Computed values

With HSE06 hybrid DFT, we obtain for cubic CuAl$_5$Se$_8$ in F$\bar{4}$3m a calculated E$_g$ (direct) of 1.677 eV.
With HSE06@PBE, we obtain for monoclinic ordered SnCd$_{0.5}$Zn$_{0.5}$O$_2$ in Pm a calculated E$_g$ (direct) of 1.609 eV.